Crystal, Space group, System, Method, Result
Zr5Pd5Cu2Au8, P2/c, (010) surface, the study of adsorption in HSE06+D4 (starting from r2SCAN's structures), "H* adsorption energy ΔE_ads (hybrid DFT, HSE06+D4) -0.53 eV"
Ca3SiO, R-3m, (11-20) surface, r²SCAN, surface energy per unit area 0.91 J/m2